DFT results

r2SCAN-D4//ωB97X-D3(BJ) run on gas-phase ligand exchange Ti(N(CH3)2)4 + AlH3 → TiH(N(CH3)2)3 + AlH2(N(CH3)2) (remark: not checked against measurements) finished: ΔrH(298 K) = -1.5 kJ/mol
r2SCAN+rVV10 run on otherwise clean GaN(10-10), reaction Al(CH3)3(g) + NH2* → NH(Al(CH3)2)* + CH4(g) (exchange with a surface group; the two bonds swap partners) at a surface Ga atom, a neighbouring N bears H, 1.32 nm² cell finished: R(Al-N) in the transition-state geometry, new bond = 1.88 angstrom, R(C-H) in the transition-state geometry, new bond = 1.41 angstrom, TS bond length of the Al–C bond that is cleaved = 2.19 angstrom, TS bond length of the N–H bond that is cleaved = 1.37 angstrom, lower bound on ν_imag at the transition state = 1359 1/cm
rev-vdW-DF2 run on substitutional Cu at a lattice site 5.2 Å below the ferromagnetic Ni(100) surface (remark: this method missed its lab check on pure metals) finished: Cu-on-Ni substitutional formation energy E_form with chemical potentials from the elemental solids (Ni ferromagnetic) = 0.15 eV
TASK run on an O vacancy with added H near the interface of amorphous SiO2 on amorphous InGaZnO4, 0.3 Å into the amorphous SiO2 from interface 1 (remark: one site in one model; the passivant doesn't stay bonded at the defect; its depth differs with its charge; the same calculation in HSE06 missed its lab check) finished: ε(+3/+1) − E_VBM, a-InGaZnO4 = 1.15 eV
HSE run on InGaZnO4 (indium gallium zinc oxide) (space group P2/m, #10), N dopant on an O site neighboring a Sn dopant on a Ga site (N_{O}–Sn_{Ga}), Ga and Zn ordered in rows, charge +1, spin 1/2, on the O site with 2 Ga and 2 Zn at a mean 2.03 Å, about C1 symmetry, nucleus: Zn with 3 O at 1.95 to 1.99 Å and 1 N at 1.98 Å, 1.98 Å from the atom with the most spin finished: zinc-67 nuclear quadrupole coupling constant (NQCC) = 8.52 MHz, EFG asymmetry parameter η = 0.62, spin-up minus spin-down electron count in the atom's Voronoi cell = 0.004 electrons, local s-channel spin population (PAW-sphere projection) = -0.005 electrons, integrated p spin density inside the atomic PAW sphere = -0.005 electrons, d-orbital spin population in the atom's PAW sphere = 0.012 electrons
r2SCAN with semicore states run on non-crystalline In–Ga–Zn oxide with [In]:[Ga]:[Zn] = 2:2:1, O atom (bonded to 1 In and 2 Ga at 1.83 to 2.11 Å), defect-free, quenched sample 7 (remark: such values missed their lab check; a learned potential made the glass) finished: ¹⁷O quadrupolar coupling constant C_Q = 5.93 MHz
harmonic transition-state theory on rev-vdW-DF2 run on reaction Si(CH3)(OCH(CH2N(CH3)2)(CH3))* → SiOCH(CH2N(CH3)2)(CH3)* + CH3* on Cu(111) (remark: this method missed its lab check on barriers) finished: log10 of the forward rate constant in s⁻¹ at 200 °C = -2.5, log10 of the forward rate constant in s⁻¹ at 300 °C = 0.1, log10 of the forward rate constant in s⁻¹ at 400 °C = 2.0, log10 kb (s⁻¹ per site, unit coverages) at 300 °C = 9.4
ωB97M-V//ωB97X-D3(BJ) run on prereactive complex in the gas-phase abstraction reaction of RhCl3 with SiCl3 forming RhCl2 and SiCl4, doublet (remark: not checked against measurements; a ground state's spin is unsure) finished: ΔH(298 K) relative to separated reactants = -259.8 kJ/mol
rev-vdW-DF2 run on the reaction CH3CCCCH3* → CH3CC* + CH3C* on Al-terminated RuAl(100) (remark: not checked against measurements) finished: reaction energy for separately adsorbed reactants and products = 1.13 eV
CCSD(T)//ωB97X-D3(BJ) run on gaseous CHClI2, name: chlorodiiodomethane finished: IE_v = 9.36 eV
r2SCAN+rVV10 run on monoclinic (P21/c) Hf0.5Zr0.5O2 with La on 6.25% of the cation sites, Ge on 3.12% of the cation sites and compensating vacancies on 1.56% of the O sites, stress-free, one quasi-random Zr15Hf14La2GeO63 cell finished: ECN of Ge = 5.7, mean bond distance of Ge to its bonded neighbours = 1.934 angstrom, ECN of O = 3.3, mean bond distance of O to its bonded neighbours = 2.129 angstrom
LDA run on wurtzite GaN with Sc on 25% of the cation sites, with the dopants confined to every second basal plane, stress-free, Ga36Sc12N48 cell, single domain (remark: not checked against measurements) finished: elastic stiffness coefficient c11 (Voigt notation) = 307 GPa, elastic stiffness coefficient c12 (Voigt notation) = 137 GPa, elastic stiffness coefficient c13 (Voigt notation) = 121 GPa, elastic stiffness coefficient c33 (Voigt notation) = 294 GPa, elastic stiffness coefficient c44 (Voigt notation) = 71 GPa
r2SCAN with HSE06 band edges run on sellaite (magnesium difluoride), Ta dopant on a Mg site (Ta_{Mg}) finished: maximum stable charge state = 3 e, lowest thermodynamically stable charge state = 0.00 e
r2SCAN + T-matrix and Boltzmann transport run on w-aluminium nitride, Mo interstitial (Mo_{i}), neutral, averaged over directions (remark: this method missed its lab check) finished: κ_lat(300 K) at a defect concentration of 1×10¹⁷ cm⁻³ = 343 W/m-K, kL (300 K, defect conc. 1e18 cm⁻³) = 334 W/m-K, phononic thermal conductivity at 300 K with 1 × 10¹⁹ defects per cubic centimetre = 271 W/m-K, phonon thermal conductivity at 300 K and a defect density of 1 × 10²⁰ cm⁻³ = 122 W/m-K, lattice thermal conductivity κL (300 K, 1e21 defects/cm³) = 36.0 W/m-K
HSE run on oxygen-deficient m-Hf0.25Zr0.75O2, S.G. P21/c, 3.12% of the oxygen sublattice vacant without charge compensation, stress-free, one quasi-random Zr24Hf8O62 cell (remark: not checked against measurements) finished: shortest edge length of the pseudo-cubic unit cell = 5.141 angstrom, length of the middle pseudocubic axis = 5.189 angstrom, longest cell edge in the pseudocubic setting = 5.310 angstrom
LDA on r2SCAN+rVV10 geometries run on t-BaTiO3, 180° domain wall, (100) wall plane, at -2.5% biaxial strain across the polar axis (remark: not checked against measurements) finished: EDW = 29.5 mJ/m²
HSE run on H interstitial close to the Si(001)/Si4O5N2 interface, 2.5 Å into the Si from interface 2, bonded to 2 Si at charge +1, bonded to 1 Si at charge -1 (remark: one site in one model; a metastable level; its depth differs with its charge; this method missed its lab check) finished: defect level (+1/0) above EV of silicon = 0.81 eV, separation of the Si conduction-band bottom from the +1/0 charge-state transition level, E_CBM − ε = 0.32 eV, ε(+1/0) − E_VBM, a-Si4O5N2 = 3.01 eV, EC − Et (+1/0, a-Si4O5N2) = 2.99 eV, defect level (0/-1) above EV of silicon = 0.64 eV, separation of the Si conduction-band bottom from the 0/-1 charge-state transition level, E_CBM − ε = 0.49 eV
r²SCAN run on In-doped Si (Fd-3m, 9.2×10²⁰ cm⁻³, 1.85 at.% substitutional In), periodic array of neutral dopants, at the undoped r2SCAN lattice, no spin-orbit coupling (remark: not checked against measurements; the mass is rough, as the band is strongly mixed) finished: ratio of doped to pristine band group velocity at the Fermi level, with supercell folding corrected for = 0.96
r2SCAN+rVV10 run on AlCl3 adsorbed on Si(111)-(1×1)-F with monolayer F termination of the top Si atoms, coverage 0.87 per nm², intact (remark: an idealized termination; some Bader basins are ill defined) finished: total Bader charge summed over the adsorbate atoms, net of nuclear charge = 0.06 e
RPBE//rev-vdW-DF2 run on reaction Mo(acac)3(g) + 9/4 Zn(C2H5)2(g) → Mo(s) + 9/4 Zn(g) + 9/4 CHCCCH(g) + 9/2 C2H4(g) + 6 CO(g) + 21/2 H2(g), acac: acetylacetonate (remark: this method missed its lab check, putting depositions too far uphill) finished: reaction energy (electronic) = 22.34 eV, free energy of reaction, ΔGr, at 200 °C and a partial pressure of 1 bar for each gas = 4.56 eV, free energy of reaction, ΔGr, at 300 °C and a partial pressure of 1 bar for each gas = 1.47 eV, free energy of reaction, ΔGr, at 400 °C and a partial pressure of 1 bar for each gas = -1.62 eV
r²SCAN run on fcc Al(111) roughened by a compact island of about half a monolayer of its own atoms, 111 Å² surface cell (remark: not checked against measurements) finished: k∥-conserving fraction of electron reflection = 0.36, proportion of electrons scattered into another band on reflection = 0.10
r2SCAN ΔSCF on r2SCAN+rVV10 geometries run on O-precovered Ru(0001) (0.25 ML, hcp sites, 2×2), O atom (bonded to 3 Ru of the surface; one of 2 alike) of reacted RuO4 (split into O2Ru (on Ru) and 2 × O (on Ru)), coverage 0.99 per nm² (remark: not checked against measurements; other products may be lower) finished: O 1s binding energy shift relative to O bonded to Ru in gas-phase RuO4 (work function of the adsorbate-free surface added) = -4.15 eV, ΔBE_initial(O 1s) vs. O bonded to Ru in RuO4(g), with Φ of the adsorbate-free surface added = -0.67 eV, final-state effect on the O 1s core-electron binding energy shift from O bonded to Ru in gaseous RuO4, with energy scales aligned by adding the adsorbate-free surface's work function = -3.48 eV
scalar-relativistic Hartree-Fock run on isolated neutral B–La diatomic system, lowest electronic state found, relative to the separate atoms (remark: not checked against measurements) finished: pair interaction energy at an interatomic distance of 1.6 Å = 4.133 eV, pair interaction energy at an interatomic distance of 1.8 Å = 1.175 eV, pair interaction energy at an interatomic distance of 2 Å = -0.767 eV
r2SCAN-D4/SMD//B3LYP-D4 run on In–O bond rupture by aqueous HCl attack on indium silicate modeled as the [In(OH)3–OSi(OH)3]⁻ cluster, 3 further explicit waters, etchant at 1 mol/L, its parts already together, a path on which the metal first binds the new group (remark: this method missed its lab check; the metal has fewer neighbors than in many solids, so may react far more easily than its film; the metal may hold too few waters; ωB97M-V's barriers on metals are below measured ones; forms with a further bridge, which can be much lower, were left out) finished: Gibbs free energy barrier at 25 °C (largest rise from the reactants or any preceding minimum) = 22.4 kJ/mol, common logarithm of the transition-state theory (TST) rate per bond per second with 1 molar pre-associated etchant at 25 °C = 8.9
scalar-relativistic ωB97M-V run on isolated neutral Co–Ba diatomic system, lowest electronic state found, relative to the separate atoms (remark: not checked against measurements) finished: pair interaction energy at an interatomic distance of 1.3 Å = 33.11 eV, pair interaction energy at an interatomic distance of 1.4 Å = 20.02 eV, pair interaction energy at an interatomic distance of 1.5 Å = 11.81 eV, pair interaction energy at an interatomic distance of 1.6 Å = 6.762 eV, pair interaction energy at an interatomic distance of 1.8 Å = 2.134 eV, pair interaction energy at an interatomic distance of 2 Å = 0.632 eV
LDA run on m-ZrO2 (P21/c), stress-free (remark: not checked against measurements) finished: ⟨ε∞⟩ = 5.30
TASK run on a Ge dangling bond (backed by two Ge and one O) with B in place of the Ge near the interface of Al2O3 on Ge(001), 0.8 Å into the Ge from interface 1, the upper (001) face of Ge against Al2O3 (remark: one site in one model; shallow levels aren't counted; the defect moves or rebonds away from this site) finished: stable charge state q for EF = EV (Ge) = 0.00 e, charge state of lowest formation energy at the Ge conduction band minimum = -2 e
r²SCAN run on GaAs (space group F-43m), under a constant hydrostatic pressure of 4 GPa, in tension along [100], other stresses relaxed, stress and strain counted from the hydrostatic state finished: lateral strain ε_lat normal to the plane containing the load axis and [010] at 30% longitudinal tensile strain = -6.6 %, lateral strain ε_lat normal to the plane containing the load axis and [010] at 32.5% longitudinal tensile strain = -7.4 %
rev-vdW-DF2 run on CH3CH2CH2C/t-WSi2(112) (Si-terminated) (remark: this method missed its lab check) finished: ΔEf [CH4(g)/H2(g) reference] = 2.43 eV
HSE run on In3AlAs4 (space group P-43m), Mo on Al's site, an ordered alloy finished: shortest Mo–As bond length, q = 0 = 2.52 angstrom, off-center displacement of Mo (charge state 0) = 0.13 angstrom
ωB97M-V//ωB97X-D3(BJ) run on the gas-phase dissociative electron attachment e⁻ + TiCp(NH2)3 → TiCp(NH2)2 + NH2⁻ (remark: not checked against measurements) finished: minimum energy thermochemically required for the reaction at 0 K = 2.34 eV
r2SCAN + transition-state theory run on V_O in amorphous In-Ga-O (In:Ga = 3:1 at. ratio), 180-atom sample no. 5 (remark: a learned potential made the glass; not checked against measurements; corrected for the glass's own relaxation) finished: Arrhenius Ea of defect diffusivity D, charge +2, 100–400 °C = 1.36 eV, log10 of the pre-exponential factor of the diffusion coefficient in cm²/s, q = +2, from 100 to 400 °C = -1.5